Simulation summary

Task: estimate the r²SCAN result for Pt4Cd3Al (Fmmm).
Answer: volume 16.4 Å³/atom

Task: estimate the HISS result for W incorporated on the Mo sublattice in Al4MoTi (I-4m2, tetragonal) (on 1 of 4 sublattice sites).
Answer: density of states within about 0.4 eV of the Fermi level 0.299 states/eV per atom